First-principles data

DLPNO-CCSD(T)/CBS//B3LYP-D4 plus ωB97M-V/SMD solvation with no outer waters predicts that the reaction of aqueous Pb(HO$_2$)(H$_2$O$_2$)(OH) with HO$_2$⁻ to form Pb(HO$_2$)$_3$⁻ and H$_2$O (ligand, in any protonation state: peroxide) (remark: the same calculation in ωB97M-V/SMD missed its lab check; the method's mean absolute error on like measurements is 9.5 log units) has a lg K for complex formation at 25 °C of 12.0.
ωB97M-V/SMD//B3LYP-D4 with no outer waters predicts that the reaction of aqueous Mn(HO$_2$)$_2$(H$_2$O)$_4$ with HO$_2$⁻ to form Mn(HO$_2$)$_3$(H$_2$O)$_3$⁻ and H$_2$O (ligand, in any protonation state: peroxide) (remark: this method missed its lab check; the method's mean absolute error on like measurements is 8.1 log units) has a lg K for complex formation at 25 °C of 4.7 and a Δ$_r$G° at 25 °C of -26.7 kJ mol⁻¹.
ωB97M-V/SMD//B3LYP-D4 with no outer waters predicts that the inner-sphere complexation of [Zn(H$_2$O)$_6$]²⁺ with Cl⁻ in water to give [ZnCl(H$_2$O)$_5$]⁺ and H$_2$O (remark: this method missed its lab check; the method's mean absolute error on like measurements is 8.1 log units) has a lg K for complex formation at 25 °C of 8.2 and a Δ$_r$G° at 25 °C of -46.8 kJ mol⁻¹.
r²SCAN-D4/SMD//B3LYP-D4 with no outer waters gives the conversion of aqueous [Co(H$_2$O)$_6$]²⁺ to [Co(CH$_2$N$_5$)(H$_2$O)$_5$]⁺ by uptake of CH$_2$N$_5$⁻ and loss of H$_2$O (ligand, in any protonation state: 5-aminotetrazolate) (remark: the same calculation in ωB97M-V/SMD missed its lab check; the method's mean absolute error on like measurements is 8.8 log units) a lg K for complex formation at 25 °C of 5.9.
r²SCAN-D4/SMD//B3LYP-D4 with 12 explicit outer waters predicts that [Fe(H$_2$O)$_6$]³⁺(aq) + C$_2$H$_6$O$_7$P$_2$²⁻(aq) ⇌ [Fe(C$_2$H$_6$O$_7$P$_2$)(H$_2$O)$_5$]⁺(aq) + H$_2$O (ligand, in any protonation state: 1-hydroxyethane-1,1-diphosphonate) (remark: the same calculation in ωB97M-V/SMD missed its lab check; the method's mean absolute error on like measurements is 1.9 log units) has a lg K for complex formation at 25 °C of 8.3.
ωB97M-V/SMD//B3LYP-D4 with no outer waters predicts that the reaction of [Zn(H$_2$O)$_6$]²⁺ with C$_2$H$_4$NO$_2$⁻ in water to give [Zn(C$_2$H$_4$NO$_2$)(H$_2$O)$_4$]⁺ and 2 H$_2$O (ligand, in any protonation state: acetohydroxamate) (remark: this method missed its lab check; the method's mean absolute error on like measurements is 8.1 log units) has a lg K for complex formation at 25 °C of 16.4 and a Δ$_r$G° at 25 °C of -93.9 kJ mol⁻¹.
ωB97M-V/SMD//B3LYP-D4 with 12 explicit outer waters plus a DLPNO-CCSD(T) correction found without them predicts that the reaction of [Cd(H$_2$O)$_7$]²⁺ with CH$_2$N$_5$⁻ in water to give [Cd(CH$_2$N$_5$)(H$_2$O)$_5$]⁺ and 2 H$_2$O (ligand, in any protonation state: 5-aminotetrazolate) (remark: the same calculation in ωB97M-V/SMD missed its lab check; the method's mean absolute error on like measurements is 2.3 log units) has a lg K for complex formation at 25 °C of 6.0.
PBE0-D3(BJ)/SMD//B3LYP-D4 with 12 explicit outer waters gives the formation of [Y(C$_2$H$_4$NO$_2$)(H$_2$O)$_6$]²⁺ and 2 H$_2$O from [Y(H$_2$O)$_8$]³⁺ and C$_2$H$_4$NO$_2$⁻ in aqueous solution (ligand, in any protonation state: glycinate) (remark: the same calculation in ωB97M-V/SMD missed its lab check; the method's mean absolute error on like measurements is 2.2 log units) a lg K for complex formation at 25 °C of 7.1.
ωB97M-V/SMD//B3LYP-D4 with no outer waters predicts that the inner-sphere complexation of [TiCl$_2$(H$_2$O)$_4$]²⁺ with Cl⁻ in water to give [TiCl$_3$(H$_2$O)$_3$]⁺ and H$_2$O (remark: this method missed its lab check; the method's mean absolute error on like measurements is 8.1 log units) has a lg K for complex formation at 25 °C of 15.4 and a Δ$_r$G° at 25 °C of -87.7 kJ mol⁻¹.
r²SCAN-D4/SMD//B3LYP-D4 with 12 explicit outer waters predicts that the aqueous equilibrium [Co(H2O)6]²⁺ + C6H5N3 ⇌ [Co(C6H5N3)(H2O)5]²⁺ + H2O (ligand, in any protonation state: benzotriazole) (remark: the same calculation in ωB97M-V/SMD missed its lab check; the method's mean absolute error on like measurements is 1.9 log units) has a lg K for complex formation at 25 °C of 1.1.
ωB97M-V/SMD//B3LYP-D4 with no outer waters gives the aqueous equilibrium [AuCl2]⁻ + Cl⁻ ⇌ [AuCl3]²⁻ (remark: this method missed its lab check; the method's mean absolute error on like measurements is 8.1 log units) a lg K for complex formation at 25 °C of -9.2 and a Δ$_r$G° at 25 °C of 52.7 kJ mol⁻¹.
r²SCAN-D4/SMD//B3LYP-D4 with 12 explicit outer waters gives the ligand substitution reaction [Fe(NH$_3$)$_3$(H$_2$O)$_3$]³⁺ + NH$_3$ → [Fe(NH$_3$)$_4$(H$_2$O)$_2$]³⁺ + H$_2$O in water (remark: the same calculation in ωB97M-V/SMD missed its lab check; the method's mean absolute error on like measurements is 1.9 log units) a lg K for complex formation at 25 °C of 0.4.
ωB97M-V/C-PCM//B3LYP-D4 with no outer waters gives the ligand exchange reaction [Mn(NH$_3$)$_3$(H$_2$O)$_3$]²⁺ + NH$_3$ → [Mn(NH$_3$)$_4$(H$_2$O)$_2$]²⁺ + H$_2$O in water (remark: the same calculation in ωB97M-V/SMD missed its lab check) a lg K for complex formation at 25 °C of 2.3.
PBE0-D3(BJ)/SMD//B3LYP-D4 with 12 explicit outer waters predicts that the aqueous equilibrium [Fe(NH3)4(H2O)2]²⁺ + NH3 ⇌ [Fe(NH3)5(H2O)]²⁺ + H2O (remark: the same calculation in ωB97M-V/SMD missed its lab check; the method's mean absolute error on like measurements is 2.2 log units; a species may have a lower form) has a lg K for complex formation at 25 °C of -0.1.
ωB97M-V/SMD//B3LYP-D4 with 12 explicit outer waters plus a DLPNO-CCSD(T) correction found without them predicts that [In(H$_2$O)$_6$]³⁺ + C$_2$H$_2$N$_3$⁻ ⇌ [In(C$_2$H$_3$N$_3$)(OH)(H$_2$O)$_4$]²⁺ + H$_2$O in water (ligand, in any protonation state: 1,2,4-triazole) (remark: the same calculation in ωB97M-V/SMD missed its lab check; the method's mean absolute error on like measurements is 2.3 log units) has a lg K for complex formation at 25 °C of 8.3.
r²SCAN-D4/SMD//B3LYP-D4 with no outer waters predicts that the reaction of [Mg(H$_2$O)$_6$]²⁺ with C$_5$H$_7$O$_2$⁻ in water to give [Mg(C$_5$H$_7$O$_2$)(H$_2$O)$_4$]⁺ and 2 H$_2$O (ligand, in any protonation state: acetylacetonate) (remark: the same calculation in ωB97M-V/SMD missed its lab check; the method's mean absolute error on like measurements is 8.8 log units) has a lg K for complex formation at 25 °C of 11.9.